scandium aluminate (ScAlO3) (R3c) | MACE-MPA-0 (machine-learned potential) | elastic stiffness c44 101.5 GPa | largest normal-mode wavenumber at the simulation cell's Brillouin-zone center 693.8 cm-1 | VRH Poisson's ratio 0.260 | polycrystalline longitudinal elastic wave velocity v_l 8.927 km s⁻¹ | v_t (polycrystal) 5.085 km s⁻¹ | elastic-constant Debye temperature T_D 780.6 K; vs experiment: ScAlO3 (perovskite, Pnma): longitudinal speed of sound = 10.08 km/s (isotropic aggregate), transverse speed of sound = 5.72 km/s (isotropic aggregate value)
Cu2AgAlS4 (I-42m) | PET-OMAD-S (machine-learned potential) | elastic stiffness c44 22.28 GPa | VRH Poisson's ratio 0.411
RbK2P (Fm-3m) | DFT (LDA) | elastic stiffness c44 16.79 GPa | VRH Poisson's ratio 0.263 | polycrystalline longitudinal elastic wave velocity v_l 3.568 km s⁻¹ | v_t (polycrystal) 2.024 km s⁻¹ | elastic-constant Debye temperature T_D 217.6 K
Mg7Se6Te (R3m) | MACE-MPA-0 (machine-learned potential) | elastic stiffness c44 14.95 GPa | VRH Poisson's ratio 0.335 | polycrystalline longitudinal elastic wave velocity v_l 4.675 km s⁻¹ | v_t (polycrystal) 2.327 km s⁻¹ | elastic-constant Debye temperature T_D 255.9 K